Computed values

BAl4N2As3 (I-4m2, tetragonal)
functional: DFT-PBEsol
volume: 15 Å³/atom